DFT results

NiYP (space group P6_3/mmc), (10-13) surface plane, spin polarisation off
functional: r²SCAN
surface energy: 1.6 J/m²

Ga3AlN4 (space group Pm), (013) surface
functional: r²SCAN
surface energy: 2.1 J/m²

Mn3InC (space group Pm-3m), (310) surface
functional: r²SCAN
surface energy: 1.6 J/m²

Sr2GaSbO6 (space group I4/m), (001) surface
functional: r²SCAN+rVV10
surface energy: 1.5 J/m²

Y2Cu3 (space group Cmcm), (010) surface
functional: r²SCAN
surface energy: 0.9 J/m²

Sr2SnBi2 (space group Immm), (011) surface
functional: r²SCAN
surface energy: 0.4 J/m²

Hf4CaN5 (space group I4/m), (001) surface plane
functional: r²SCAN
surface energy: 1.4 J/m²

Sr3La(CN2)2F5 (space group Cm), (11-2) surface
functional: r²SCAN+rVV10
surface energy: 0.8 J/m²

BeHg3S4 (space group I-42m), (114) surface plane
functional: r²SCAN+rVV10
surface energy: 0.5 J/m²

TeSeO4 (space group Ima2), (011) surface plane
functional: r²SCAN
surface energy: 0.3 J/m²

Sr2CaTeO6 (space group P21/c), (100) surface
functional: r²SCAN
surface energy: 1.3 J/m²

Sb3AsSe6 (space group R3), (01-15) surface
functional: r²SCAN
surface energy: 0.2 J/m²

Ga7InMg16P8N32 (space group Cm), (110) surface plane
functional: r²SCAN
surface energy: 1.5 J/m²

Hf4AlC2N (space group P63mc), (0001) surface
functional: r²SCAN
surface energy: 2.1 J/m²

GaTi4N2 (space group P6_3/mmc), (10-12) surface plane
functional: r²SCAN
surface energy: 2.2 J/m²

Zn2Pd3Sr (space group P6/mmm), (10-11) surface plane
functional: r²SCAN
surface energy: 1.3 J/m²